Task: estimate the DFT (r2SCAN) result for an In atom (bonded to 5 O; 3.78 Å from the defect) at interstitial H (charge +1; as a hydroxyl; nearest metals In at 2.5 Å, In at 2.7 Å, In at 2.9 Å, In at 3.2 Å and In at 3.3 Å) in a-In-Ga-O (cation ratio In:Ga = 3:1) (remark: such values missed their lab check, which had only other elements; a learned potential made the glass).
Answer: ¹¹⁵In quadrupole coupling C_Q (eQV_zz/h) 315 MHz and quadrupolar asymmetry parameter ηQ 0.66

Task: estimate the HSE06 on r²SCAN geometries result for an In atom (bonded to 6 O at 2.11 to 2.28 Å) in amorphous In-Ga oxide (In:Ga = 2:1) (defect-free, quenched sample 7) (remark: such values missed their lab check, which had only other elements; a learned potential made the glass; the sign means little, as η is near 1).
Answer: ¹¹⁵In quadrupole coupling C_Q (eQV_zz/h) -148 MHz

Task: estimate the DFT (r2SCAN) result for an In atom (bonded to 5 O; to 6 O without the defect; 2.32 Å from the defect) at an O vacancy (charge +2; the missing O was bonded to 2 In and 2 Zn; nearest metals Zn at 2.1 Å, In at 2.3 Å, In at 2.3 Å, Zn at 2.4 Å and Zn at 3.5 Å) in amorphous mixed oxide of indium, gallium and zinc in the atomic proportions 2:1:3 (remark: such values missed their lab check, which had only other elements; a learned potential made the glass).
Answer: ¹¹⁵In quadrupole coupling C_Q (eQV_zz/h) 279 MHz and quadrupolar asymmetry parameter ηQ 0.74

Task: estimate the HSE06 on r²SCAN geometries result for an In atom (bonded to 6 O at 2.12 to 2.30 Å) in amorphous mixed oxide of indium, gallium and zinc in the atomic proportions 1:2:1 (quenched structure 6, no defects) (remark: such values missed their lab check, which had only other elements; a learned potential made the glass; the sign means little, as η is near 1).
Answer: ¹¹⁵In quadrupole coupling C_Q (eQV_zz/h) 194 MHz